Compound; Case; Method; Remark; Quadrupole coupling C_Q of ¹⁷O [MHz]
a-InGaZnO4 (low density, 5.53 g/cc); O atom (bonded to 1 Ga and 2 Zn at 1.82 to 1.92 Å), defect-free quenched configuration #6; r2SCAN with semicore states; "such values missed their lab check; a learned potential made the glass"; -4.43